Simulation summary

r²SCAN gives monoclinic Zr2TaC2 (C2/c, monoclinic) a total DOS at the Fermi energy calculated with SOC of 0.33 per eV per atom and a cohesive energy with SOC of 7.60 eV/atom.
r²SCAN predicts that monoclinic Ca3PtZn3 (C2/m, monoclinic) has a total DOS at the Fermi energy calculated with SOC of 0.56 per eV per atom and a cohesive energy with SOC of 2.76 eV/atom.
r²SCAN gives cubic Ba3Ta4O12 (Im-3m, cubic) a total DOS at the Fermi energy calculated with SOC of 0.18 per eV per atom.
r2SCAN+rVV10 gives tetragonal AgGaTe2 (silver gallium telluride) (P-4m2, tetragonal) a total DOS at the Fermi energy calculated with SOC of 0.006 per eV per atom.
r²SCAN predicts that rhombohedral Hf3TaC4 (R-3m, rhombohedral) has a total DOS at the Fermi energy calculated with SOC of 0.21 per eV per atom and a cohesive energy with SOC of 8.01 eV/atom.
r²SCAN gives Sc7Ge2Te2 (Imm2) a total DOS at the Fermi energy calculated with SOC of 0.55 per eV per atom.
r2SCAN+rVV10 predicts that BaSrAu (P3m1) has a total DOS at the Fermi energy calculated with SOC of 1.10 per eV per atom.
r²SCAN predicts that hexagonal Zr6SiSb2 (P-62m, hexagonal) has a total DOS at the Fermi energy calculated with SOC of 0.31 per eV per atom.
r2SCAN+rVV10 gives rhombohedral PaOIBr (R3m, rhombohedral) a total DOS at the Fermi energy calculated with SOC of 0.08 per eV per atom.
r2SCAN+rVV10 predicts that MgHg4Te5 (I-4m2) has a total DOS at the Fermi energy calculated with SOC of 0.01 per eV per atom.
r2SCAN+rVV10 gives tetragonal PbTe3 (P4/mmm, tetragonal) a total DOS at the Fermi energy calculated with SOC of 0.37 per eV per atom.
r²SCAN predicts that orthorhombic Sc5As4Te (Immm, orthorhombic) has a total DOS at the Fermi energy calculated with SOC of 0.21 per eV per atom.